compound & symmetry & system & functional & remark & result & observed \\
\hline
ScCu3Ga2O6 & C2/m & - & PBEsol & doubtful & hole mass (harmonic mean over directions) 4.213 m_e & - \\
In & C2/m, monoclinic & - & PBEsol & - & density 7.403 g/cm³; mean distance to the nearest neighbour 3.127 Å; lattice constant a 3.353 Å; lattice constant b 5.515 Å; lattice constant c 3.127 Å; β of the conventional cell 117.0 ° & In (distorted fcc, I4/mmm): density 7.3 g/cm³ \\
rhombohedral Sb & R$\bar{3}$m, rhombohedral & at a pressure of 4 GPa & PBE & - & change in volume -8.923 % & - \\
rutile NiF2 & P42/mnm & -0.8% uniaxial strain along [110] & PBEsol & - & mean transverse strain 0.183 % & - \\
CaSO$_4$ & F$\bar{4}$3m, cubic & under uniaxial strain of +1% in the [001] direction, other dimensions fixed & HSE06@PBE & - & calculated band gap 6.7 eV & - \\
phenacite-type Ge$_3$N$_4$ & - & P63/m starting geometry & HSE06 & - & calculated band gap 3.4 eV & - \\
AsGa$_3$N$_4$ & P3m1, trigonal & with the lattice vectors of InGa$_3$N$_4$ & PET-OMat-S (machine-learned potential) & - & lowest optical phonon at the zone centre (negative if imaginary) 64.88 cm⁻¹ & - \\
MgSnN$_2$ & P3m1, trigonal & - & PW91 & - & volume 15 Å³/atom & - \\
CaZrB$_4$C$_4$ & P4/m, tetragonal & - & MACE-MPA-0 (machine-learned potential) & - & elastic constant C44 57.23 GPa & - \\
HfZr3Si8 & Amm2 & on the lattice of HfTi3Si8 & optB88-vdW & - & density of states within about 0.4 eV of the Fermi level 0.215 states/eV per atom & - \\
BaAuInAs2 & P3m1 & - & PBEsol & - & volume 27 Å³/atom & - \\
GaBiO4 & P3121 & -3% biaxial strain in the (0001) plane & PBE & - & volume 16 Å³/atom & - \\
InGaTe$_2$ & P4/mmm, tetragonal & - & MACE-MPA-0 (machine-learned potential) & without LO-TO splitting & highest zone-center phonon frequency 110 cm-1 & - \\
Al3P2As & P3m1 & - & SevenNet-l3i5 (machine-learned potential) & - & elastic constant C44 32.71 GPa & - \\
Si$_3$P$_4$ & P31c, trigonal & - & PET-MAD-S 1.6 (machine-learned potential) & - & elastic constant C44 32.48 GPa & - \\
SnSi$_3$O$_8$ & C2, monoclinic & - & RPBE & doubtful: it includes the strain energy of another functional's geometry & formation energy -2.2 eV/atom & - \\
TlAlAs$_2$ & P4/mmm, tetragonal & at a pressure of 1.5 GPa & PBE & doubtful & density of states within about 0.2 eV of the Fermi level 0.375 states/eV per atom & - \\
RuCuAl$_4$ & P4/mmm, tetragonal & - & PET-OMat-S (machine-learned potential) & - & lowest optical phonon at the zone centre (negative if imaginary) 109.8 cm⁻¹ & - \\
BiSb & R3m, rhombohedral & - & MACE-MPA-0 (machine-learned potential) & - & formation energy 0.0 eV/atom & - \\
BiSbTe$_3$ & - & 2D form & LDA & - & calculated smallest direct gap 0.511 eV & - \\
HfTi$_3$O$_8$ & Immm, orthorhombic & - & SevenNet-l3i5 (machine-learned potential) & - & volume 11 Å³/atom & - \\
GaB$_2$N$_2$P & Cm, monoclinic & at a pressure of 15 GPa & rev-vdW-DF2 & - & mean electron effective mass 0.74 m_e & - \\
CuZn$_3$O$_4$ & C2/m, monoclinic & - & LDA & - & volume 9 Å³/atom & - \\
CuAlSe$_2$ & Amm2, orthorhombic & +1% equibiaxial strain in (001) & rev-vdW-DF2 & - & longest distance from Al to its first shell of neighbours 2.633 Å; strain normal to the (001) plane -0.589 % & - \\